adsorbed CH3CH2CH2 on Al/Rh-terminated RhAl(110) by rev-vdW-DF2 (remark: this method missed its lab check) -> formation energy (against CH4(g) and H2(g)) 1.74 eV
O_i in a-InGaZnO4 (quench rate 270 K/ps), at a site where it rests at charge 0 as a peroxide ion, with O bonded to Zn at 2.02 Å, Ga at 2.06 Å, and O bonded to Ga at 1.98 Å, Zn at 2.03 Å, Fermi level at the conduction band minimum, against ½O2 by HISS (remark: a learned potential made the glass; not checked against measurements, and a related check on crystals missed; one site in one model; includes a lasting rearrangement of the glass) -> formation energy (charge 0) 0.54 eV, formation energy (charge -2) -2.76 eV
single hydrogen atom at an oxygen vacancy site in amorphous In-Sn-Zn oxide, cation ratio In:Sn:Zn = 3:1:2, site average, E_F at the conduction-band edge, referenced to ½O2 and ½H2 by r2SCAN (remark: a learned potential made the glass; not checked against measurements) -> formation energy (charge +1) 2.62 eV
O at an interstitial site in amorphous In-Zn oxide (In:Zn = 1:3 at. ratio), at a site where it rests at charge 0 as a peroxide ion, with O bonded to Zn at 2.12 Å, In at 2.16 Å, and O bonded to Zn at 1.99 Å, Zn at 2.04 Å, Zn at 2.13 Å, Fermi level at the conduction band minimum, against ½O2 by DD-PBE0 (remark: a learned potential made the glass; not checked against measurements, and a related check on crystals missed; one site in one model) -> formation energy (charge 0) 0.70 eV, formation energy (charge -2) -1.23 eV
adsorbed cyclic C(CCH)CCHCHCH on the NiAl(110) surface exposing both Al and Ni by r2SCAN+rVV10//rev-vdW-DF2 (remark: the same calculation in rev-vdW-DF2 missed its lab check) -> formation energy (against CH4(g) and H2(g)) 9.96 eV
Mo(HBr)NBr on Mo/N-terminated β-Mo2N(001) by r2SCAN+rVV10//rev-vdW-DF2 (remark: the same calculation in rev-vdW-DF2 missed its lab check; some starts fell apart, so it may be short-lived) -> formation energy (against Mo(s), HBr(g), NH3(g) and H2(g)) -1.90 eV
single water molecule incorporated molecularly or as two hydroxyl groups in amorphous indium gallium zinc oxide (In:Ga:Zn = 1:1:4), at a site beside a void where it rests at charge 0 as two hydroxyls, with O bonded to Zn at 2.06 Å, Zn at 2.07 Å, Zn at 2.14 Å, and O bonded to Ga at 2.02 Å, Zn at 2.03 Å, Zn at 2.24 Å, Fermi level at the conduction band minimum, against water vapour by HSE06 (relaxed in HSE06) (remark: a learned potential made the glass; not checked against measurements, and a related check on crystals missed; without dispersion; one site in one model) -> formation energy (charge 0) -0.93 eV
interstitial F in amorphous In-Ga-Zn oxide (In:Ga:Zn = 1:4:1), at a site where it rests at charge -1 as a fluoride ion, with F bonded to Ga at 1.96 Å, Zn at 2.11 Å, Fermi level at the conduction band minimum, against ½F2 by r2SCAN (remark: a learned potential made the glass; not checked against measurements; one site in one model) -> formation energy (charge -1) -3.03 eV